Simulation summary

GaSc5N6 (space group P-6m2, No. 187) / PET-OMat-S+D3(BJ) (machine-learned potential) / bulk modulus K: 165 GPa
GeSb2Te4, sheet / DFT (PBE) (remark: doubtful) / IP: 5.2 eV
ScCuFe2S4 (space group P4/mmm) / DFT (PBEsol) / average DOS within approximately ±0.2 eV of the Fermi level: 0.582 states/eV per atom / spin polarisation near the Fermi level: 6.87 % / largest local magnetic moment (spin contribution): 2.263 μB
Ge3Si (space group P3m1, No. 156), -2.25% biaxial strain in the (0001) plane / GFN1-xTB (tight binding) / energy relative to the unstrained structure: 12.43 meV atom⁻¹ / mean biaxial stress (tension positive): -3.808 GPa
tin telluride, freestanding sheet / DFT (PBEsol) (remark: doubtful) / directional harmonic mean hole mass ⟨1/mh*⟩⁻¹: 0.041 m₀
CaMg2Bi2 (space group P-3m1, No. 164), +1% biaxial strain in the (0001) plane / GW (G₀W₀@PBE) / theoretical energy gap: 0.9 eV
In5GaN6 (space group P3m1), -3% uniaxial strain along [11-20], other dimensions held / DFT (PBEsol) / theoretical energy gap: 0.0 eV
Nb2RuFe (space group P4/mmm, No. 123) / MACE-MPA-0 (machine-learned potential) / E_form: -0.1 eV per atom
ZnCuO2 (space group P4/mmm, No. 123) / DFT (PBE) (remark: without LO-TO splitting) / ω_max(Γ): 663 1/cm
anatase titanium dioxide / WC / theoretical energy gap: 2.1 eV [experiment: band gap 3.2 eV (anatase, bulk value)]
Ti2TaNi2PdGe3 (space group Amm2, No. 38), +0.75% biaxial strain in the (001) plane / SevenNet-l3i5 (machine-learned potential) / mean atomic volume: 15 Å3/atom
Ga4Al2PAs5 (space group Cm, No. 8) / PW91 / E_form: -0.4 eV per atom
OsFeSb3As (space group Pm, No. 6) / LDA (VWN) (remark: doubtful) / average DOS within approximately ±0.2 eV of the Fermi level: 0.290 states/eV per atom
Ni2CuSn (space group Fm-3m, No. 225) / DFT-LDA / total density of states (TDOS) at EF: 0.561 states/eV per atom / mean magnitude of the group velocity on the Fermi surface: 6.124 10⁵ m/s
AuInAl (space group F-43m, No. 216) / SevenNet-0 (machine-learned potential) / bulk modulus K: 76 GPa
NbW3S7Se (space group Pm), +1.5% uniaxial strain along [010], other dimensions held / vdW-DF2 (remark: doubtful) / average DOS within approximately ±0.4 eV of the Fermi level: 0.234 states/eV per atom